{"formula": "NiPtO4", "sg": "No. 164", "case": "under uniaxial strain of -3% in the [0001] direction, other dimensions fixed", "xc": "TM", "remark": "doubtful: the gap is so narrow that the bands may be inverted", "average electron effective mass [mₑ]": 1.12}